First-principles data

With r²SCAN, we obtain for Sc2GaN3 (I4/mmm) an elastic Debye temperature θD of 794.2 K.
Calculations on orthorhombic ordered AlP0.25As0.75 (Amm2) with PET-MAD-S 1.6 (machine-learned potential) yield an elastic Debye temperature θD of 412.9 K.